Computed values

[r²SCAN] tetragonal Ga2Pt4Na in P42/mnm, (100) facet: E_surf = 1.3 J/m²
[r²SCAN] cubic GaGd3N in Pm-3m: formation energy = -1.0 eV per atom
[HSE06+D3] orthorhombic GaLaSe2 in Pmc21: computed bandgap = 0.8 eV
[r²SCAN] triclinic OsY11F36 in P1: formation energy = -4.2 eV per atom